Calculated properties

Formula	Symmetry	Case	Theory	Shear modulus G at small strain [GPa]
CeO2	Fm-3m	fluorite-type structure, in shear on (111) along [11-2], other stresses relaxed	r2SCAN	89
GaN	P63mc	wurtzite structure, in shear on (10-10) along [-12-10], other stresses relaxed	r2SCAN	113